Calculated properties

PET-MAD-S 1.6 (machine-learned potential) gives scheelite SrWO₄ (No. 88) ([110] axis strained uniaxially by +0.8%) an energy relative to the unstrained cell of 0.285 meV/atom and a uniaxial stress, positive in tension of 0.785 GPa.
PET-OMat-S+D3(BJ) (machine-learned potential) gives Sc₂SSe₂ (No. 71) (biaxial ε_∥ = +1.5%, (001) plane) an energy relative to the unstrained cell of 5.011 meV/atom and a mean in-plane stress, positive in tension of 2.340 GPa.